Calculated properties

At the HSE06 on r2SCAN geometries level, an In atom (bonded to 5 O at 2.03 to 2.24 Å) in indium zinc oxide (amorphous, 2 In per 1 Zn) (melt-quench model no. 6, without defects) (remark: such values missed their lab check, which had only other elements; a learned potential made the glass) shows a ¹¹⁵In quadrupole coupling C_Q (eQV_zz/h) of -284 MHz.

According to DFT-r2SCAN, an In atom (bonded to 5 O; 3.51 Å from the defect) at an O vacancy holding two H (charge 0; as two H on metals; the missing O was bonded to 2 In and 1 Zn; nearest metals Zn at 2.0 Å, In at 2.2 Å, In at 2.5 Å, Zn at 2.7 Å and In at 3.5 Å) in indium zinc oxide (amorphous, 5 In per 1 Zn) (remark: such values missed their lab check, which had only other elements; a learned potential made the glass; includes a lasting rearrangement of the glass) has a ¹¹⁵In quadrupole coupling C_Q (eQV_zz/h) of -176 MHz and a η (EFG) of 0.45.

According to HSE06 on r2SCAN geometries, an In atom (bonded to 6 O; to 5 O without the defect; 3.45 Å from the defect) at interstitial H (charge -1; as a hydroxyl; nearest metals Ga at 2.4 Å, In at 2.5 Å, In at 2.7 Å, In at 2.9 Å and In at 3.0 Å) in indium gallium oxide (amorphous, 2 In per 1 Ga) (remark: such values missed their lab check, which had only other elements; a learned potential made the glass; the structure isn't a minimum in HSE06; it may ionize in a larger cell; metals trap two of the electrons, and in HSE06 such forms are almost never as stable as charge +1) has a ¹¹⁵In quadrupole coupling C_Q (eQV_zz/h) of -432 MHz.

At the LAK on r2SCAN geometries level, an In atom (bonded to 5 O; 3.31 Å from the defect) at an O vacancy with one H 3.7 Å away (charge -1; as H on metal; the missing O was bonded to 1 In and 2 Ga; the metals nearest to the vacant site are In at 1.5 Å, In at 2.0 Å, In at 2.4 Å, In at 3.3 Å and Ga at 3.3 Å) in indium gallium oxide (amorphous, 1 In per 1 Ga) (remark: such values missed their lab check, which had only other elements; a learned potential made the glass; it may ionize in a larger cell; metals trap two of the electrons, and in HSE06 such forms are almost never as stable as charge +1; the sign means little, as η is near 1) shows a ¹¹⁵In quadrupole coupling C_Q (eQV_zz/h) of 91 MHz.

According to DFT-r2SCAN, an In atom (bonded to 6 O at 2.10 to 2.29 Å) (the lower in coupling of 2 such) in In₂O₃ with an amorphous structure (melt-quench model no. 7, without defects) (remark: such values missed their lab check, which had only other elements; a learned potential made the glass) has a ¹¹⁵In quadrupole coupling C_Q (eQV_zz/h) of 93 MHz and a η (EFG) of 0.77.

At the DFT-r2SCAN level, an In atom (neighbours O at 2.16, 2.17, 2.20, 2.27, 2.33 and 2.33 Å; nearest metal In at 3.31 Å; 2.8 Å from the defect) at interstitial H (charge +1; as a hydroxyl; nearest metals In at 2.7 Å, In at 2.7 Å, In at 2.8 Å, Ga at 3.1 Å and In at 3.5 Å) in amorphous In-Ga oxide (In:Ga = 3:1) (remark: such values missed their lab check, which had only other elements; a learned potential made the glass) shows a ¹¹⁵In quadrupole coupling C_Q (eQV_zz/h) of 160 MHz and a η (EFG) of 0.50.

According to LAK on r2SCAN geometries, an In atom (with a share of the trapped electrons; neighbours O at 2.15, 2.31, 2.32, 2.51, 2.55 and 2.65 Å; nearest metal In at 2.95 Å; 2.65 Å from the defect) at interstitial H (charge -1; as a hydroxyl; nearest metals Ga at 2.4 Å, Ga at 2.5 Å, Zn at 2.5 Å, In at 2.7 Å and In at 2.7 Å) in a-InGaZnO (In:Ga:Zn = 3:2:1) (remark: such values missed their lab check, which had only other elements; a learned potential made the glass; it may ionize in a larger cell; metals trap two of the electrons, and in HSE06 such forms are almost never as stable as charge +1) has a ¹¹⁵In quadrupole coupling C_Q (eQV_zz/h) of 244 MHz and a η (EFG) of 0.73.